Task: estimate the GGA-PBE result for Nb2Mo2Se5S (Pm).
Answer: volume 19.5 Å³/atom

Q: What does GGA-PBE give for a (110) slab of Pt3Cs2S2Se2 (Fmm2) (5.6 Å thick film) (remark: doubtful: it includes the strain energy of another functional's geometry)?
A: The surface energy is 0.63 J/m2.